{"compound": "low-density non-crystalline InGaZnO4 (mass density 5.53 g/cm³)", "system": "Zn atom (bonded to 4 O at 1.92 to 2.03 Å) (the higher in coupling of 2 such), quenched sample no. 2, free of defects", "method": "r2SCAN with semicore states", "remark": "such values missed their lab check; a learned potential made the glass; the sign means little, as η is near 1", "⁶⁷Zn NQCC (C_Q) [MHz]": 22.7}